Computed values

A sheet of WTaTe4 was studied in DFT-LDA, where its DOS near E_F (about ±0.2 eV) equals 0.261 states/eV per atom.